Simulation summary

According to HSE, Ir2Cu3Al5 [#12] has a density of states within about 0.4 eV of the Fermi level of 0.265 states/eV per atom.

At the optB88-vdW level, YPd4Ga8 [#139] shows a density of states within about 0.4 eV of the Fermi level of 0.333 states/eV per atom.